DFT results

At the r2SCAN meta-GGA level, cubic TiS2 (+3.38% shear, axes [001] and [110]) shows a reflectivity at 589 nm of 42.94 %, a real part of the complex refractive index at 589 nm of 2.626, an extinction coefficient at 589 nm of 2.293, a real part of the complex refractive index at 193 nm of 0.996 and an extinction coefficient at 193 nm of 1.782. Experiment gives unstrained TiS2 (P-3m1) a refractive index of 3.79 (at 589 nm, only one index listed).

According to r2SCAN meta-GGA, Hg3BiI3 (space group Pm) (uniaxially strained by -4.5% along [010], zero transverse strain) has a reflectivity at 589 nm of 29.16 %, a real part of the complex refractive index at 589 nm of 3.110, an extinction coefficient at 589 nm of 0.818, a real part of the complex refractive index at 193 nm of 1.721 and an extinction coefficient at 193 nm of 1.624.

According to DFT (PBEsol), MgSiO3 post-perovskite (space group Cmcm) ((001) biaxial strain, ε_∥ = -3%, ε_⊥ = 0) has a reflectivity at 589 nm of 8.820 %, a real part of the complex refractive index at 589 nm of 1.845, an extinction coefficient at 589 nm of 0.000, a real part of the complex refractive index at 193 nm of 2.091 and an extinction coefficient at 193 nm of 0.074. In experiments on unstrained MgSiO3 (enstatite), the refractive index is 1.65 (approximate average index).

According to SCAN, Ti2NbMn3 (space group P4/mmm) (-2.25% uniaxial strain along [001]) has a reflectivity at 589 nm of 56.25 %, a real part of the complex refractive index at 589 nm of 5.122, an extinction coefficient at 589 nm of 3.059, a real part of the complex refractive index at 193 nm of 0.740 and an extinction coefficient at 193 nm of 2.747.

According to r2SCAN meta-GGA, Nb2MoGe2Si4 (space group C2) (at p = 6 GPa) has a reflectivity at 589 nm of 51.97 %, a real part of the complex refractive index at 589 nm of 5.037, an extinction coefficient at 589 nm of 2.346, a real part of the complex refractive index at 193 nm of 2.327 and an extinction coefficient at 193 nm of 3.547.

According to DFT (PBEsol), TaTiCo2 (space group Pmmm) (ordered P4/mmm structure) has a reflectivity at 589 nm of 52.25 %, a real part of the complex refractive index at 589 nm of 4.193, an extinction coefficient at 589 nm of 2.856, a real part of the complex refractive index at 193 nm of 0.839 and an extinction coefficient at 193 nm of 2.599.

At the DFT (PBEsol) level, L12 Pd3Sn (space group Pm-3m) (-1.5% biaxial strain in the (111) plane) shows a reflectivity at 589 nm of 67.79 %, a real part of the complex refractive index at 589 nm of 3.471, an extinction coefficient at 589 nm of 4.808, a real part of the complex refractive index at 193 nm of 1.558 and an extinction coefficient at 193 nm of 1.793.

At the rev-vdW-DF2 level, ordered Sn0.5Si0.5C3 (space group Amm2) (remark: doubtful: the k-mesh, or the interpolation on it, may be too coarse) shows a reflectivity at 589 nm of 19.65 %, a real part of the complex refractive index at 589 nm of 2.192 and an extinction coefficient at 589 nm of 0.850.

At the mBEEF level, TiSe5 (space group Cmcm) ((010) in-plane biaxial strain of +1.2%) shows a reflectivity at 589 nm of 46.28 %, a real part of the complex refractive index at 589 nm of 2.404, an extinction coefficient at 589 nm of 2.512, a real part of the complex refractive index at 193 nm of 1.014 and an extinction coefficient at 193 nm of 1.430.

According to DFT (PBEsol), Hf6CoGa2 (space group P-62m) (at p = 4 GPa) has a reflectivity at 589 nm of 51.45 %, a real part of the complex refractive index at 589 nm of 3.511, an extinction coefficient at 589 nm of 2.929, a real part of the complex refractive index at 193 nm of 1.633 and an extinction coefficient at 193 nm of 2.183.

According to HSE06+BSE, KBiHf2O6 (space group R3) has a reflectivity at 589 nm of 14.50 % and a real part of the complex refractive index at 589 nm of 2.230.

At the r2SCAN meta-GGA level, TaP (space group I41md) ((100) in-plane biaxial strain of +3%) shows a reflectivity at 589 nm of 47.26 %, a real part of the complex refractive index at 589 nm of 3.949, a real part of the complex refractive index at 193 nm of 2.423 and an extinction coefficient at 193 nm of 2.508.

At the DFT (PBEsol) level, NbAs (space group Pnma) shows a reflectivity at 589 nm of 46.48 %, a real part of the complex refractive index at 589 nm of 3.730, a real part of the complex refractive index at 193 nm of 2.075 and an extinction coefficient at 193 nm of 2.702.

According to r2SCAN meta-GGA, Ti4S2Se5Te (space group P3m1) (cell parameters taken from Zr4S2Se5Te) has a reflectivity at 589 nm of 38.10 %, a real part of the complex refractive index at 589 nm of 3.208, an extinction coefficient at 589 nm of 1.739, a real part of the complex refractive index at 193 nm of 1.201 and an extinction coefficient at 193 nm of 1.110.

At the DFT (PBEsol) level, CaSc2HfO6 (space group P-6m2) shows a reflectivity at 589 nm of 14.69 %, a real part of the complex refractive index at 589 nm of 2.242, an extinction coefficient at 589 nm of 0.054, a real part of the complex refractive index at 193 nm of 2.405 and an extinction coefficient at 193 nm of 1.409.

According to DFT (PBEsol), CdSc2HfO6 (space group P-6m2) has a reflectivity at 589 nm of 14.34 %, a real part of the complex refractive index at 589 nm of 2.212, an extinction coefficient at 589 nm of 0.109, a real part of the complex refractive index at 193 nm of 2.213 and an extinction coefficient at 193 nm of 1.192.

At the r2SCAN meta-GGA level, h-TiAl2 (+2.25% shear, axes [001] and [010]) shows a reflectivity at 589 nm of 56.07 %, a real part of the complex refractive index at 589 nm of 3.224, an extinction coefficient at 589 nm of 3.393, a real part of the complex refractive index at 193 nm of 1.480 and an extinction coefficient at 193 nm of 3.115.

At the r2SCAN meta-GGA level, TaV2Ge2 (space group P4/mbm) (uniaxially strained by +2% along [100]) shows a reflectivity at 589 nm of 53.25 %, a real part of the complex refractive index at 589 nm of 3.213, a real part of the complex refractive index at 193 nm of 2.398 and an extinction coefficient at 193 nm of 2.523.

According to TPSS, HfRhIn5 (space group P4/mmm) (at p = 2 GPa) has a reflectivity at 589 nm of 54.41 %, a real part of the complex refractive index at 589 nm of 3.240, an extinction coefficient at 589 nm of 3.232, a real part of the complex refractive index at 193 nm of 0.823 and an extinction coefficient at 193 nm of 2.468.

According to DFT (PBEsol), YCoIn5 (space group P4/mmm) (uniaxially strained by +0.8% along [001]) has a reflectivity at 589 nm of 64.81 %, a real part of the complex refractive index at 589 nm of 3.914, an extinction coefficient at 589 nm of 4.511, a real part of the complex refractive index at 193 nm of 0.764 and an extinction coefficient at 193 nm of 2.276.

According to DFT (PBEsol), Y4P3Bi (space group Pm-3m) (at p = 0.5 GPa) has a reflectivity at 589 nm of 37.60 %, a real part of the complex refractive index at 589 nm of 3.138, an extinction coefficient at 589 nm of 1.730, a real part of the complex refractive index at 193 nm of 1.605 and an extinction coefficient at 193 nm of 2.167.

At the r2SCAN meta-GGA level, NiSi (space group Pmmn) shows a reflectivity at 589 nm of 51.88 %, a real part of the complex refractive index at 589 nm of 3.351, an extinction coefficient at 589 nm of 2.988, a real part of the complex refractive index at 193 nm of 1.877 and an extinction coefficient at 193 nm of 2.662. In experiments on NiSi (Pnma), the refractive index is 1.541 (at 1549.8 nm, polycrystalline film).

According to DFT (PBEsol), NiPt3Si8 (space group Pm-3m) ((110) in-plane biaxial strain of +2.4%) has a reflectivity at 589 nm of 44.85 %, a real part of the complex refractive index at 193 nm of 1.980 and an extinction coefficient at 193 nm of 2.360.

At the r2SCAN meta-GGA level, La2Ni4CuSi3 (space group P-4m2) ((110) in-plane biaxial strain of -1.5%) shows a reflectivity at 589 nm of 52.30 %, a real part of the complex refractive index at 589 nm of 2.661, an extinction coefficient at 589 nm of 2.985, a real part of the complex refractive index at 193 nm of 1.607 and an extinction coefficient at 193 nm of 1.953.